Calculated properties

r2SCAN+rVV10 predicts that glassy AsSeS (atomic ratio As:Se:S = 36:31:33) (remark: a learned potential made the glass; this method failed its lab check; its conductivities tend to be low) has a 600 K thermal conductivity by the Allen-Feldman (AF) method of 0.157 W/(m·K).